DFT results

When Sr3Nd2Al2O9 (space group I4/mmm) is calculated with r2SCAN+rVV10 (remark: 4f moments left out), the net magnetic moment is 0.00 μB/atom.